Simulation summary

Task: estimate the r2SCAN meta-GGA result for Ru substituting for Al at the Σ3 (112)[1-10] symmetric tilt grain boundary in RhAl with the CsCl structure (most stable site, one solute atom per 0.87 nm²) (remark: a lower, rearranged form isn't counted).
Answer: solute-to-nearest-Al distance for the Ru solute 2.37 Å, solute-to-nearest-Rh distance for the Ru solute 2.57 Å, Ru solute charge from Bader analysis -0.85 e, on-site moment of the Ru solute by Hirshfeld population analysis 0.50 μ_B and Voronoi volume VV of solute Ru 14.2 Å³

Q: What does r²SCAN with HSE06 band edges give for interstitial C in FeSi-type RuSi in P213 (in the growth that favours it most, with chemical potentials relative to the elements of 0 eV for C) (remark: an unsure finite-size correction; a lower state may be missing; the defect may not keep this charge in a larger cell; not checked against measurements)?
A: The E_form at the VBM (q = +4) is 3.86 eV and the E_form at the VBM (q = +3) is 3.66 eV.